Simulation summary

Compound; Space group; System; Method; Computed energy band gap [eV]
ordered AcLuTe₂.₅S₀.₅; #8; -1.6% (010) biaxial strain; HSE06 hybrid DFT; 0.7
Be₅CdTe₆; #157; -; M05-2X; 5.1
ordered KAl₀.₅In₀.₅Te₂; #121; -; HSE06 hybrid DFT; 2.1
LaCo₂Ga₂B; #123; [100]–[001] shear strain: +3.38%; HSE06 hybrid DFT; 0.0
CdHgZnSe3; Cc; -; CAM-B3LYP; 3.4
PbHg₂ZnSe₄; #6; -; HSE06 hybrid DFT; 0.9
AuPbBi; #156; keeping the AuSnBi lattice; WC; 0.0
CsRbAuI; #216; -; DFT-LDA; 2.8
ordered Cd₀.₅Zn₀.₅PbAs₂; #82; -; AM05; 0.0
Ge2STe; Cm; +0.5% biaxial strain in the (001) plane; DFT-LDA; 0.4
KLi₂F₃; #71; -; r2SCAN meta-GGA; 8.2
Sc₂Pt₂Zn; #12; -; rev-vdW-DF2; 0.0